{"formula": "Mo₂Sr₃N₆", "sg": "Imm2, #44", "xc": "DFT (r2SCAN)", "wavenumber of the most intense Raman band [1/cm]": 908, "% of total integrated Raman intensity in the dominant peak": 23, "scattering efficiency of the strongest Raman line [×10⁻⁹ per cm per sr]": 1500, "sum of the scattering efficiencies of all Raman lines [×10⁻⁹ per cm per sr]": 6400, "⟨ε_∞⟩": 6.39}